## substitutional H on an O site (H_O) in low-density amorphous InGaZnO₄ (5.24 g/cm³), mean over 6 sites with 2 Ga and 1 Zn nearby
hybrid DFT (HSE06) results
remark: a learned potential made the glass; not checked against measurements; leaves out levels buried in the valence band; some of its traps are shallow in r2SCAN, and may ionise in a larger cell
filled Kohn-Sham defect level relative to the conduction band minimum (charge -1): -1.07 eV